compound  case  theory  remark  result
monoclinic HfO2  Pd incorporated on the Hf sublattice, total magnetization (μB): 1 for q = -1, 0 for q = -2, metastable minimum for q = -1  DD-r2SCAN  a lower electronic state was found; the carrier changes its orbital on the way; such barriers missed their lab check, and real ones can be far lower  Marcus barrier height for electron trapping at the defect with charge -1 1.32 eV
diamond cubic Si  Sn on a lattice site next to H in an interstitial position, μ_tot(q = 0) = 1 μB, μ_tot(q = -1) = 0 μB  HSE  one charge is never the lowest (negative U); such barriers missed their lab check, and real ones can be far lower  Marcus barrier height for electron trapping at the defect with charge 0 0.45 eV; activation barrier for capture of a hole at charge -1, Marcus model 0.50 eV